DFT results

Task: estimate the PBE0-D3(BJ)//ωB97X-D3(BJ) result for the gas-phase dissociative electron attachment e⁻ + SiMe3(OiPr) → SiMe2(OiPr)⁻ + CH3 (remark: not checked against measurements).
Answer: reaction threshold energy from thermochemistry at 0 K 2.97 eV

Q: What does B2GP-PLYP-D3(BJ)//ωB97X-D3(BJ) give for the gas-phase ion-pair formation e⁻ + GeMe3(OAc) → GeMe3⁺ + OAc⁻ + e⁻ (remark: not checked against measurements)?
A: The reaction threshold energy from thermochemistry at 0 K is 7.56 eV.

Q: What does B2GP-PLYP-D3(BJ)//ωB97X-D3(BJ) give for the dipolar dissociation (DD) channel e⁻ + Mg(CF3)Cl → Cl⁻ + [Mg(CF3)]⁺ + e⁻ (gas phase) (remark: not checked against measurements)?
A: The reaction threshold energy from thermochemistry at 0 K is 8.71 eV.

Q: What does PBE0-D3(BJ)//ωB97X-D3(BJ) give for the gas-phase dissociative electron attachment e⁻ + TiCl3(NH2) → TiCl2(NH2)⁻ + Cl (remark: not checked against measurements)?
A: The reaction threshold energy from thermochemistry at 0 K is 2.72 eV.

Q: What does r²SCAN-D4//ωB97X-D3(BJ) give for the gas-phase ion-pair formation e⁻ + Zr(MeCp)2Me(OMe) → Zr(MeCp)2(OMe)⁺ + CH3⁻ + e⁻ (remark: not checked against measurements)?
A: The reaction threshold energy from thermochemistry at 0 K is 7.90 eV.

Q: What does CCSD(T)//ωB97X-D3(BJ) give for the gas-phase ion-pair formation e⁻ + TeH(SMe) → TeH⁻ + SMe⁺ + e⁻ (remark: not checked against measurements)?
A: The reaction threshold energy from thermochemistry at 0 K is 9.24 eV.

Q: What does B2GP-PLYP-D3(BJ)//ωB97X-D3(BJ) give for the gas-phase dissociative ionization e⁻ + Mo(MeCp)(CO) → Mo(CO)⁺ + MeCp + 2 e⁻ (remark: not checked against measurements; a ground state's spin is unsure; spin-contaminated)?
A: The reaction threshold energy from thermochemistry at 0 K is 10.77 eV.

Q: What does r²SCAN-D4//ωB97X-D3(BJ) give for the gas-phase dissociative ionization e⁻ + MoCp2F2 → MoCpF2⁺ + Cp + 2 e⁻ (remark: not checked against measurements; a ground state's spin is unsure)?
A: The reaction threshold energy from thermochemistry at 0 K is 9.38 eV.

Task: estimate the r²SCAN-D4//ωB97X-D3(BJ) result for the gas-phase dissociative ionization e⁻ + Ta(vinyl)Cl4 → TaCl4 + C2H3⁺ + 2 e⁻ (remark: not checked against measurements).
Answer: reaction threshold energy from thermochemistry at 0 K 11.40 eV

Task: estimate the CCSD(T)//ωB97X-D3(BJ) result for the reaction TaF2(g) + e⁻ → TaF⁻(g) + F(g) (remark: not checked against measurements; a ground state's spin is unsure).
Answer: reaction threshold energy from thermochemistry at 0 K 5.88 eV

Task: estimate the PBE0-D3(BJ)//ωB97X-D3(BJ) result for the electron-impact fragmentation of HN3 gas into the positive ion N2⁺ and the negative ion NH⁻ (parent molecule: hydrazoic acid) (remark: not checked against measurements).
Answer: reaction threshold energy from thermochemistry at 0 K 16.50 eV

Q: What does r²SCAN-D4//ωB97X-D3(BJ) give for the gas-phase dissociative electron attachment e⁻ + In(allyl)Me → InMe + allyl⁻ (remark: not checked against measurements)?
A: The reaction threshold energy from thermochemistry at 0 K is 0.17 eV.

Q: What does ωB97M-V//ωB97X-D3(BJ) give for the gas-phase dissociative electron attachment e⁻ + AsCl3 → AsCl2 + Cl⁻ (remark: not checked against measurements)?
A: The reaction threshold energy from thermochemistry at 0 K is -0.44 eV.

Task: estimate the r²SCAN-D4//ωB97X-D3(BJ) result for the reaction WO(OH)2(g) + e⁻ → W(OH)2⁻(g) + O(g) (remark: not checked against measurements).
Answer: reaction threshold energy from thermochemistry at 0 K 7.48 eV

Task: estimate the CCSD(T)//ωB97X-D3(BJ) result for the dissociative (e,2e) reaction of gas-phase NiI yielding Ni⁺ and atomic I (remark: not checked against measurements; includes a large, rough spin-orbit shift).
Answer: reaction threshold energy from thermochemistry at 0 K 10.47 eV

Task: estimate the PBE0-D3(BJ)//ωB97X-D3(BJ) result for the gas-phase dissociative electron attachment e⁻ + MoMe2 → MoMe⁻ + CH3 (remark: not checked against measurements).
Answer: reaction threshold energy from thermochemistry at 0 K 1.93 eV